First-principles data

compound & symmetry & functional & energy of mixing from In2AsSb and Al2AsSb in the P-4m2 structure [meV/atom] \\
\hline
AlIn$_{3}$As$_{2}$Sb$_{2}$ & Fmm2 & PBE & 4.653 \\